Calculated properties

When the reaction cyclo[CH(SiI2)CHCHCHCH]* → (Cp)* + SiI2* on Si-terminated C49-TiSi2(021) (axes a < c < b) is calculated with optB88-vdW//rev-vdW-DF2 (remark: not checked against measurements; an adsorbate has partly split), the reaction energy for separately adsorbed reactants and products is -0.25 eV.